## excess hydrogen atom in a-Ta4N, individual cell, highest-lying saddle on the easiest path for long-range transport, Ta at 1.89, 1.90, 1.92 Å, zero-point vibrational energy omitted
RPBE on rescaled r2SCAN geometries results
remark: not checked against measurements; for H in metallic glasses such barriers are mostly above the measured ones; a learned potential made the glass
activation energy for permeation per atom relative to H2 gas: 0.26 eV
E_a,diff: 0.55 eV